Relaxed structures from a DFT study of a Ga dangling bond (backed by two As and one O) near the interface of Al2O3 on cation-terminated In0.5Ga0.5As(001)

They can include metastable forms and reference structures, such as a clean host or a free molecule. Learned potentials proposed many of the starting structures, and made any amorphous part.

A reaction's end (Al58As48ClGa28H2In28O98, net moment 1 μB), relaxed in r2SCAN:
263
Lattice="11.849 0 0 0 11.7451 0 0.4268 0.5867 31.418" pbc="T T T"
In 6.548 5.625 0.028
In 0.472 0.118 0.061
Ga 9.116 3.136 0.111
O 7.887 10.595 0.135
Ga 2.675 3.314 0.247
In 11.45 6.603 0.28
In 6.146 0.066 0.457
Ga 2.924 9.179 0.866
Ga 8.988 9.277 0.851
As 4.394 4.749 1.515
As 7.659 1.817 1.66
As 10.27 4.718 1.67
As 7.546 7.473 1.749
As 1.689 1.673 1.829
As 1.562 7.475 1.833
As 10.559 10.785 1.885
As 4.437 10.641 2.012
In 0.06 3.223 3.126
In 5.931 3.274 3.075
Ga 9.029 0.37 3.221
Ga 3.118 6.09 3.188
Ga 8.894 6.082 3.248
In 6.012 8.97 3.284
In 0.091 9.121 3.315
Ga 3.015 0.357 3.397
As 1.7 4.646 4.632
As 7.646 10.551 4.624
As 4.468 1.81 4.719
As 10.312 1.845 4.709
As 7.525 4.637 4.689
As 4.343 7.602 4.729
As 10.306 7.582 4.676
As 1.692 10.556 4.791
In 6.041 0.254 6.13
In 0.103 6.134 6.114
Ga 8.966 9.085 6.129
In 11.889 0.316 6.156
Ga 3.044 3.229 6.156
Ga 8.922 3.232 6.174
In 5.98 6.144 6.166
Ga 3.033 9.089 6.222
As 7.59 1.741 7.642
As 1.665 1.767 7.615
As 4.384 4.687 7.641
As 10.321 4.691 7.599
As 1.655 7.61 7.639
As 7.585 7.64 7.606
As 4.42 10.569 7.63
As 10.31 10.556 7.613
Ga 8.968 6.169 9.047
Ga 3.025 0.29 9.067
Ga 8.955 0.27 9.092
In 5.988 3.221 9.103
In 11.897 3.217 9.087
Ga 3.024 6.151 9.092
In 5.987 9.086 9.103
In 11.895 9.086 9.09
As 4.367 1.759 10.546
As 1.624 4.721 10.545
As 7.599 4.731 10.534
As 1.65 10.569 10.535
As 10.32 1.734 10.566
As 4.397 7.593 10.566
As 10.32 7.589 10.557
As 7.591 10.547 10.56
In 6.003 0.309 11.994
Ga 2.983 3.247 11.966
Ga 8.956 3.256 11.98
Ga 8.94 9.043 11.999
Ga 2.988 9.061 11.969
In 11.902 0.253 12.053
In 6.026 6.171 12.071
In 11.916 6.164 12.085
As 7.573 1.843 13.43
As 4.345 4.698 13.445
As 4.375 10.526 13.367
As 1.628 1.818 13.461
As 10.325 4.659 13.541
As 10.27 10.496 13.467
As 7.624 7.627 13.578
As 1.648 7.67 13.551
Ga 3.04 0.287 14.754
Ga 8.991 0.382 14.834
In 5.856 3.171 14.905
In 5.997 9.21 14.925
Ga 3.057 6.175 14.956
In 11.749 9.003 15.03
In 11.993 3.308 15.056
Ga 8.995 6.104 15.054
As 1.559 10.7 16.191
As 4.478 1.472 16.33
As 7.502 10.845 16.322
As 7.479 4.585 16.403
As 4.503 7.623 16.39
As 1.8 4.758 16.512
As 10.361 7.467 16.671
As 10.644 1.993 16.938
Ga 2.852 9.057 17.407
Ga 8.765 9.158 17.511
Ga 3.112 2.946 17.648
In 6.403 6.487 17.819
Ga 8.636 2.996 17.942
H 11.321 3.006 17.887
In 0.605 0.413 18.158
O 1.519 7.972 18.162
In 6.084 0.41 18.291
In 0.407 6.172 18.322
O 7.383 8.203 18.388
O 1.749 2.101 18.66
O 7.854 1.606 18.939
O 4.399 3.338 18.956
O 2.772 10.05 19.087
O 8.761 10.197 19.149
Cl 9.473 4.733 19.172
O 3.453 6.039 19.519
O 4.356 0.706 19.606
Al 1.348 8.941 19.605
O 5.725 10.248 19.677
O 0.85 4.644 19.79
Al 4.645 4.844 19.803
O 6.13 5.843 19.804
Al 7.234 9.32 19.773
O 11.493 9.322 19.813
O 11.742 11.732 20.048
Al 1.224 2.968 20.104
Al 4.04 10.788 20.142
Al 10.226 10.658 20.153
O 11.86 6.979 20.489
Al 4.421 2.249 20.597
Al 8.059 1.486 20.771
O 11.518 2.513 20.808
O 6.315 2.196 20.926
Al 3.173 6.825 21.001
O 2.323 8.325 20.951
O 9.621 0.505 21.114
O 2.667 2.937 21.129
O 7.245 8.229 21.203
Al 0.542 5.529 21.266
Al 11.035 8.349 21.344
O 4.821 4.035 21.391
Al 6.265 6.722 21.373
O 9.636 9.566 21.443
O 8.606 3.076 21.557
Al 11.47 0.873 21.676
O 3.224 10.625 21.802
Al 10.348 3.31 21.925
Al 6.757 3.69 21.934
O 7.392 11.917 21.923
O 2.204 5.682 22.016
O 4.619 6.947 22.002
O 4.353 1.187 22.183
O 11.041 4.919 22.249
O 1.302 0.937 22.408
O 6.988 5.442 22.371
Al 3.135 4.092 22.459
O 9.935 7.396 22.472
Al 8.536 8.565 22.509
O 0.381 9.067 22.514
Al 2.2 9.253 22.471
Al 6.033 1.084 22.62
Al 9.022 11.491 22.817
Al 2.92 12.106 22.835
O 10.9 11.455 23.058
O 11.06 2.314 23.23
O 6.552 2.697 23.382
Al 10.338 6.034 23.49
O 1.658 3.761 23.62
O 2.926 8.108 23.641
O 4.218 4.759 23.713
O 8.587 9.969 23.689
Al 1.105 2.072 23.806
Al 3.854 6.567 23.808
O 7.643 7.69 23.838
Al 11.849 10.228 23.822
O 8.873 1.171 23.957
Al 7.339 5.988 24.051
O 1.833 10.339 24.073
O 9.011 5.179 24.244
O 2.85 1.297 24.371
O 11.804 6.375 24.447
O 6.216 12.198 24.384
Al 7.369 1.777 24.618
Al 1.231 5.118 24.74
O 5.318 6.807 24.759
Al 10.359 1.671 24.889
Al 8.209 8.938 25.11
Al 2.444 8.987 25.105
O 12.137 1.458 25.237
O 11.061 9.552 25.24
Al 5.093 4.672 25.259
O 6.857 4.793 25.261
O 2.679 5.947 25.265
O 6.389 9.54 25.405
O 9.508 7.564 25.565
Al 8.587 4.137 25.715
Al 11.444 7.773 25.714
O 10.282 3.351 25.776
Al 3.74 1.472 25.896
Al 5.431 8.157 25.913
Al 6.114 11.221 25.861
O 4.676 3.036 25.977
O 7.871 2.521 26.084
O 1.285 8.317 26.221
O 3.766 8.765 26.229
O 9.79 0.494 26.272
O 1.076 4.308 26.319
O 4.61 11.806 26.55
O 8.627 9.699 26.706
Al 10.322 10.503 26.703
Al 0.778 1.05 26.848
O 4.578 5.364 26.925
Al 2.663 5.11 27.031
O 2.433 1.496 27.131
Al 11.457 3.664 27.091
Al 9.416 6.646 27.065
O 11.18 6.567 27.058
O 6.61 7.47 27.097
O 12.135 11.174 27.066
O 6.983 12.048 27.21
O 8.778 5.029 27.265
Al 8.5 1.265 27.367
Al 2.634 8.1 27.607
Al 4.901 3.664 27.747
O 11.585 2.07 27.874
O 1.956 6.454 27.994
Al 7.663 8.831 28.044
Al 5.639 6.33 28.144
O 3.145 3.813 28.22
O 10.853 9.449 28.217
O 4.2 7.563 28.417
Al 5.445 12.104 28.358
O 4.95 2.092 28.477
O 8.864 2.653 28.549
O 6.317 4.608 28.484
Al 12.146 6.204 28.457
O 8.896 7.456 28.477
O 6.089 9.709 28.453
Al 0.389 10.42 28.628
Al 8.062 4.208 28.728
O 11.777 4.494 28.691
O 1.986 9.527 28.697
Al 3.115 1.958 28.767
O 9.26 12.036 28.818
Al 10.564 1.427 29.224
O 3.741 11.904 29.153
Al 5.221 8.567 29.444
Al 10.022 8.471 29.468
O 8.465 9.494 29.531
O 11.464 7.183 29.686
O 11.765 11.779 29.721
O 6.212 7.112 29.759
Al 3.048 10.477 29.77
Al 8.095 11.152 29.791
O 6.543 12.028 29.834
O 1.748 2.135 29.922
Al 0.659 3.536 30.025
O 8.355 4.744 30.442
O 10.914 2.679 30.579
O 4.201 9.384 30.596
H 4.146 3.249 30.701
O 1.505 4.657 31.071
O 10.477 8.807 31.191
O 2.152 10.784 31.251

A reaction's end (Al58As48ClGa28H2In28O98, net moment 1 μB), relaxed in r2SCAN:
263
Lattice="11.849 0 0 0 11.7451 0 0.4268 0.5867 31.418" pbc="T T T"
In 6.549 5.618 0.026
In 0.47 0.105 0.062
Ga 9.113 3.127 0.105
O 7.897 10.593 0.13
Ga 2.676 3.304 0.24
In 11.45 6.598 0.276
In 6.151 0.058 0.456
Ga 8.994 9.272 0.849
Ga 2.925 9.168 0.867
As 4.402 4.735 1.509
As 7.666 1.807 1.658
As 10.276 4.706 1.662
As 7.554 7.464 1.743
As 1.697 1.661 1.822
As 1.567 7.461 1.831
As 10.566 10.774 1.885
As 4.444 10.627 2.007
In 0.07 3.213 3.12
In 5.941 3.266 3.074
Ga 9.041 0.362 3.223
Ga 3.129 6.077 3.185
Ga 8.904 6.072 3.241
In 6.021 8.957 3.281
In 0.101 9.11 3.315
Ga 3.026 0.346 3.392
As 1.716 4.628 4.624
As 7.659 10.535 4.616
As 4.483 1.795 4.712
As 10.331 1.833 4.709
As 7.541 4.627 4.685
As 4.357 7.586 4.727
As 10.316 7.569 4.669
As 1.707 10.544 4.786
In 6.059 0.24 6.122
In 0.121 6.121 6.1
Ga 8.979 9.072 6.125
In 11.91 0.304 6.16
Ga 3.061 3.212 6.151
Ga 8.943 3.226 6.172
In 5.998 6.131 6.168
Ga 3.047 9.076 6.219
As 7.611 1.727 7.627
As 1.694 1.751 7.62
As 4.403 4.666 7.635
As 10.352 4.68 7.594
As 1.666 7.595 7.628
As 7.606 7.627 7.608
As 10.324 10.542 7.606
As 4.441 10.553 7.621
Ga 8.999 6.157 9.045
Ga 3.058 0.271 9.071
Ga 8.977 0.265 9.084
In 6.009 3.196 9.095
In 11.926 3.205 9.089
Ga 3.039 6.132 9.075
In 6.007 9.077 9.103
In 11.902 9.065 9.084
As 1.663 4.699 10.547
As 7.644 4.692 10.509
As 4.409 7.57 10.542
As 1.664 10.547 10.515
As 7.611 10.55 10.549
As 4.411 1.729 10.56
As 10.346 1.723 10.563
As 10.337 7.577 10.571
Ga 2.997 9.035 11.943
In 11.941 0.246 12.041
In 6.054 0.3 12.032
Ga 3.032 3.227 11.975
Ga 8.994 3.241 11.997
In 6.068 6.146 12.006
Ga 8.946 9.052 11.998
In 11.941 6.129 12.081
As 4.383 10.494 13.335
As 4.47 4.642 13.422
As 1.648 1.815 13.463
As 7.644 1.819 13.482
As 1.662 7.65 13.537
As 7.604 7.621 13.524
As 10.312 10.487 13.456
As 10.328 4.67 13.553
Ga 3.055 11.991 14.723
Ga 3.155 6.157 14.834
Ga 8.998 0.286 14.875
In 5.961 9.145 14.904
In 5.988 3.195 15.011
Ga 8.991 6.175 15.038
In 11.762 8.987 15.044
In 11.824 3.131 15.07
As 1.966 4.485 16.227
As 1.587 10.68 16.187
As 4.559 1.372 16.296
As 7.445 10.787 16.286
As 4.46 7.581 16.419
As 7.672 4.571 16.497
As 10.401 1.495 16.555
As 10.352 7.476 16.663
Ga 2.833 9.084 17.479
Ga 8.736 9.138 17.462
Ga 3.145 2.752 17.605
In 6.451 6.449 17.762
Ga 8.838 2.753 18.041
In 0.513 0.4 18.086
O 1.517 7.893 18.178
In 1.552 5.853 18.278
O 7.316 8.214 18.339
In 6.063 12.059 18.304
H 9.963 6.424 18.502
O 1.638 2.134 18.593
O 7.829 1.398 18.943
O 4.333 3.336 18.938
O 2.695 10.013 19.112
O 8.717 10.162 19.14
O 3.333 6.003 19.549
O 4.296 0.695 19.609
Cl 9.352 5.841 19.553
Al 1.183 8.676 19.716
Al 7.189 9.303 19.737
O 5.667 10.226 19.665
O 0.8 4.659 19.815
Al 4.612 4.823 19.79
O 6.021 5.892 19.77
O 11.392 9.316 19.814
O 11.671 11.754 19.994
Al 1.186 2.957 20.094
Al 10.168 10.664 20.124
Al 3.963 10.766 20.128
Al 4.401 2.237 20.586
O 12.094 7.173 20.655
Al 8.031 1.459 20.754
O 11.483 2.528 20.801
O 6.301 2.21 20.895
O 2.439 8.374 20.97
O 9.601 0.519 21.129
O 2.637 2.937 21.103
Al 3.169 6.836 21.082
O 7.226 8.235 21.19
Al 0.523 5.597 21.272
O 4.789 4.039 21.372
Al 6.259 6.724 21.352
Al 11.008 8.426 21.41
O 8.603 3.115 21.466
O 9.597 9.647 21.497
Al 11.438 0.867 21.646
O 3.227 10.667 21.827
Al 10.332 3.328 21.929
Al 6.761 3.686 21.903
O 7.364 11.914 21.919
O 2.202 5.667 22.032
O 4.63 6.916 22.016
O 4.339 1.243 22.192
O 11.009 4.962 22.214
O 6.991 5.438 22.335
O 1.274 0.949 22.392
Al 3.117 4.072 22.462
O 9.925 7.444 22.491
Al 8.495 8.591 22.514
O 0.398 9.164 22.506
Al 2.22 9.292 22.485
Al 6.018 1.087 22.618
Al 9.014 11.469 22.804
Al 2.907 12.148 22.823
O 10.89 11.489 23.083
O 11.039 2.353 23.239
O 6.568 2.699 23.355
Al 10.319 6.062 23.491
O 1.635 3.76 23.615
O 2.919 8.107 23.648
O 4.205 4.741 23.718
O 8.548 9.976 23.714
Al 1.067 2.078 23.798
Al 3.831 6.551 23.842
O 7.622 7.684 23.831
O 8.856 1.169 23.937
Al 11.866 10.281 23.851
Al 7.324 5.978 24.031
O 1.846 10.353 24.111
O 9.001 5.174 24.224
O 6.191 0.463 24.38
O 2.826 1.317 24.364
O 11.795 6.379 24.438
Al 7.36 1.775 24.608
Al 1.211 5.113 24.739
O 5.306 6.797 24.763
Al 10.339 1.659 24.878
Al 8.189 8.929 25.117
Al 2.439 8.985 25.117
O 12.117 1.439 25.227
O 6.85 4.782 25.241
O 11.055 9.555 25.236
Al 5.09 4.649 25.258
O 2.661 5.94 25.264
O 6.371 9.533 25.407
O 9.498 7.556 25.554
Al 8.58 4.131 25.705
Al 11.436 7.777 25.714
O 10.27 3.344 25.774
Al 3.725 1.463 25.889
Al 5.421 8.147 25.918
Al 6.098 11.218 25.852
O 4.675 3.018 25.974
O 7.859 2.516 26.074
O 1.276 8.31 26.226
O 3.757 8.749 26.24
O 1.062 4.298 26.314
O 9.771 12.229 26.261
O 4.594 11.795 26.54
O 8.615 9.684 26.71
Al 10.306 10.497 26.703
Al 0.766 1.039 26.839
O 4.567 5.348 26.918
Al 2.652 5.094 27.031
O 2.42 1.484 27.124
Al 11.443 3.653 27.09
Al 9.406 6.641 27.059
O 11.17 6.561 27.051
O 6.603 7.458 27.095
O 12.121 11.165 27.064
O 6.969 12.041 27.202
O 8.763 5.025 27.254
Al 8.487 1.259 27.362
Al 2.626 8.084 27.614
Al 4.891 3.649 27.746
O 11.573 2.056 27.866
O 1.945 6.439 27.992
Al 7.652 8.819 28.049
Al 5.63 6.317 28.142
O 3.135 3.797 28.213
O 10.844 9.437 28.211
O 4.191 7.543 28.422
Al 5.438 12.089 28.357
O 4.94 2.076 28.475
O 8.844 2.645 28.539
O 6.306 4.596 28.479
Al 12.133 6.192 28.452
O 8.889 7.446 28.474
O 6.077 9.695 28.45
Al 12.23 10.407 28.623
Al 8.052 4.201 28.722
O 11.767 4.482 28.687
O 1.977 9.512 28.698
Al 3.105 1.94 28.762
O 9.256 12.026 28.808
O 3.732 11.887 29.146
Al 10.567 1.407 29.223
Al 5.213 8.552 29.444
Al 10.015 8.461 29.466
O 8.457 9.484 29.531
O 11.455 7.171 29.682
O 11.761 11.764 29.719
O 6.212 7.102 29.754
Al 3.041 10.463 29.77
Al 8.096 11.144 29.789
O 6.541 12.014 29.83
O 1.738 2.12 29.915
Al 0.654 3.524 30.022
O 8.352 4.736 30.434
O 10.909 2.666 30.571
O 4.195 9.37 30.593
H 4.142 3.242 30.687
O 1.505 4.644 31.063
O 10.481 8.805 31.183
O 2.15 10.772 31.252

A reaction's end (Al58As48ClGa28H2In28O98, net moment 1 μB), relaxed in r2SCAN:
263
Lattice="11.849 0 0 0 11.7451 0 0.4268 0.5867 31.418" pbc="T T T"
In 6.549 5.625 0.028
In 0.478 0.112 0.065
Ga 9.117 3.132 0.109
O 7.892 10.593 0.137
Ga 2.679 3.31 0.247
In 11.451 6.604 0.28
In 6.151 0.064 0.459
Ga 2.93 9.175 0.869
Ga 8.994 9.277 0.855
As 4.4 4.746 1.518
As 7.666 1.814 1.663
As 10.276 4.714 1.668
As 1.697 1.67 1.832
As 1.568 7.471 1.834
As 7.553 7.471 1.752
As 10.566 10.784 1.889
As 4.444 10.637 2.015
In 0.069 3.223 3.127
In 5.94 3.273 3.078
Ga 9.039 0.371 3.228
Ga 3.126 6.087 3.193
Ga 8.903 6.079 3.248
In 6.021 8.968 3.288
In 0.102 9.12 3.317
Ga 3.025 0.355 3.4
As 1.709 4.643 4.637
As 7.655 10.548 4.627
As 4.48 1.807 4.72
As 10.326 1.847 4.718
As 7.537 4.636 4.692
As 4.353 7.599 4.735
As 10.317 7.58 4.675
As 1.703 10.554 4.794
In 6.054 0.254 6.133
In 0.115 6.135 6.117
Ga 8.981 9.084 6.128
In 11.905 0.317 6.163
Ga 3.057 3.225 6.158
Ga 8.935 3.237 6.183
In 5.994 6.142 6.171
Ga 3.044 9.088 6.228
As 7.604 1.74 7.645
As 1.685 1.765 7.625
As 4.399 4.681 7.643
As 10.334 4.7 7.611
As 1.666 7.61 7.645
As 7.605 7.638 7.608
As 4.433 10.569 7.635
As 10.321 10.556 7.614
Ga 3.046 0.288 9.081
Ga 8.972 0.273 9.096
In 6.003 3.217 9.107
In 11.914 3.219 9.089
Ga 3.039 6.145 9.09
Ga 8.982 6.176 9.068
In 6.01 9.086 9.098
In 11.905 9.088 9.094
As 1.642 4.718 10.548
As 7.619 4.719 10.543
As 1.658 10.57 10.539
As 10.337 1.736 10.57
As 4.396 1.753 10.564
As 4.426 7.585 10.551
As 10.331 7.607 10.581
As 7.605 10.551 10.562
Ga 3.016 9.055 11.943
In 6.036 0.309 12.019
Ga 2.999 3.242 11.972
Ga 8.986 3.255 11.998
Ga 8.948 9.067 12.02
In 11.929 0.271 12.066
In 6.044 6.164 12.067
In 11.937 6.166 12.089
As 4.375 4.679 13.445
As 4.381 10.52 13.355
As 1.641 1.836 13.482
As 7.617 1.835 13.467
As 10.352 4.66 13.548
As 1.689 7.665 13.529
As 10.288 10.519 13.49
As 7.641 7.617 13.576
Ga 3.05 0.28 14.748
Ga 8.979 0.333 14.876
In 5.872 3.16 14.932
Ga 3.052 6.141 14.928
In 5.967 9.159 14.904
Ga 8.963 6.05 15.048
In 11.805 9.005 15.034
In 11.93 3.244 15.112
As 1.586 10.723 16.21
As 4.474 1.466 16.338
As 7.427 10.832 16.293
As 7.495 4.537 16.439
As 4.485 7.58 16.385
As 10.38 1.589 16.502
As 1.778 4.724 16.49
As 10.159 7.29 16.917
Ga 2.871 9.064 17.407
Ga 8.698 9.202 17.506
Ga 3.082 2.93 17.638
Ga 8.724 2.812 17.817
In 6.411 6.478 17.815
H 9.243 6.556 17.925
In 0.453 0.494 18.054
O 1.518 7.991 18.153
In 6.063 0.418 18.306
In 0.511 6.149 18.349
O 7.292 8.253 18.378
O 1.644 2.138 18.602
O 7.866 1.545 18.922
O 4.358 3.34 18.951
Cl 9.79 4.348 19.056
O 2.802 10.029 19.091
O 8.737 10.204 19.153
O 3.446 6.05 19.518
O 4.314 0.72 19.598
Al 1.36 8.963 19.599
O 5.723 10.295 19.704
O 0.903 4.644 19.832
Al 4.632 4.842 19.795
O 6.129 5.829 19.8
Al 7.21 9.337 19.789
O 11.507 9.325 19.838
O 11.698 11.752 19.973
Al 1.22 2.956 20.107
Al 10.216 10.645 20.141
Al 4.028 10.804 20.151
O 11.85 6.96 20.502
Al 4.411 2.248 20.595
Al 8.059 1.478 20.756
O 11.533 2.497 20.833
O 6.313 2.191 20.902
Al 3.168 6.828 21.007
O 2.307 8.32 20.954
O 9.619 0.498 21.117
O 2.665 2.909 21.13
O 7.235 8.223 21.201
Al 0.546 5.525 21.294
Al 11.038 8.339 21.349
O 4.811 4.027 21.382
Al 6.259 6.713 21.37
O 9.628 9.551 21.432
O 8.601 3.072 21.548
Al 11.468 0.849 21.649
O 3.211 10.62 21.805
Al 10.345 3.294 21.93
Al 6.758 3.679 21.921
O 7.391 11.912 21.917
O 2.213 5.684 22.037
O 4.617 6.942 22
O 4.356 1.172 22.178
O 11.031 4.908 22.252
O 1.291 0.916 22.403
O 6.985 5.432 22.365
Al 3.131 4.078 22.458
O 9.929 7.387 22.476
Al 8.532 8.556 22.506
O 0.374 9.051 22.53
Al 2.191 9.246 22.477
Al 6.033 1.07 22.617
Al 9.021 11.485 22.814
Al 2.914 12.103 22.833
O 10.9 11.44 23.041
O 11.051 2.315 23.248
O 6.551 2.684 23.368
Al 10.33 6.026 23.493
O 1.648 3.75 23.613
O 2.924 8.101 23.643
O 4.216 4.745 23.711
O 8.585 9.961 23.684
Al 1.083 2.062 23.797
Al 3.843 6.553 23.804
O 7.637 7.682 23.837
Al 11.845 10.223 23.828
O 8.872 1.159 23.958
Al 7.333 5.977 24.048
O 1.829 10.331 24.08
O 9.003 5.169 24.247
O 2.843 1.295 24.365
O 11.799 6.364 24.447
O 6.215 12.19 24.382
Al 7.367 1.77 24.612
Al 1.225 5.104 24.739
O 5.308 6.795 24.756
Al 10.352 1.669 24.897
Al 8.205 8.932 25.107
Al 2.44 8.978 25.108
O 12.131 1.444 25.237
O 11.055 9.548 25.245
Al 5.086 4.668 25.259
O 6.849 4.785 25.259
O 2.674 5.933 25.263
O 6.384 9.532 25.402
O 9.504 7.557 25.563
Al 8.58 4.131 25.718
Al 11.439 7.765 25.714
O 10.276 3.346 25.787
Al 3.734 1.467 25.891
Al 5.426 8.148 25.907
Al 6.111 11.214 25.86
O 4.67 3.031 25.977
O 7.865 2.513 26.08
O 1.281 8.308 26.223
O 3.762 8.754 26.232
O 1.071 4.297 26.319
O 9.786 12.234 26.278
O 4.607 11.801 26.545
O 8.621 9.692 26.704
Al 10.317 10.498 26.705
Al 0.776 1.04 26.847
O 4.571 5.358 26.926
Al 2.658 5.1 27.031
O 2.43 1.487 27.129
Al 11.454 3.656 27.096
Al 9.41 6.641 27.065
O 11.174 6.56 27.059
O 6.603 7.464 27.096
O 12.132 11.166 27.07
O 6.98 12.041 27.212
O 8.767 5.027 27.266
Al 8.494 1.262 27.371
Al 2.631 8.09 27.61
Al 4.896 3.657 27.747
O 11.584 2.06 27.877
O 1.951 6.445 27.994
Al 7.657 8.827 28.043
Al 5.633 6.325 28.145
O 3.14 3.804 28.22
O 10.847 9.444 28.219
O 4.195 7.555 28.424
Al 5.444 12.096 28.359
O 4.948 2.084 28.478
O 8.848 2.65 28.549
O 6.308 4.604 28.488
Al 12.14 6.198 28.457
O 8.892 7.453 28.476
O 6.083 9.705 28.45
Al 12.236 10.41 28.63
Al 8.053 4.206 28.73
O 11.776 4.487 28.694
O 1.984 9.517 28.701
Al 3.113 1.948 28.765
O 9.261 12.033 28.822
Al 10.573 1.411 29.23
O 3.738 11.894 29.151
Al 5.219 8.562 29.444
Al 10.016 8.466 29.469
O 8.459 9.489 29.531
O 11.459 7.177 29.687
O 11.768 11.768 29.726
O 6.213 7.11 29.759
Al 3.047 10.469 29.772
Al 8.096 11.148 29.794
O 6.542 12.021 29.837
O 1.749 2.127 29.925
Al 0.662 3.529 30.027
O 8.354 4.742 30.443
O 10.915 2.671 30.579
O 4.203 9.379 30.598
H 4.15 3.249 30.7
O 1.508 4.65 31.073
O 10.479 8.807 31.19
O 2.156 10.778 31.255
